1. TaAl2C3 in No. 164, -1% (10-10) biaxial strain: PBEsol unit-cell edge length c 7.421 Å, crystal density 7.471 g/cm³, mean nearest-neighbour (NN) spacing 2.141 Å, minimum distance from Al to its nearest neighbors 2.121 Å, maximum distance from Al to its first-shell neighbors 2.200 Å, out-of-plane strain ε⊥ for the (10-10) orientation 0.662 %
2. AlGaB3N5 in No. 160, pressure: 5 GPa: HSE06 calculated lowest direct bandgap 4.840 eV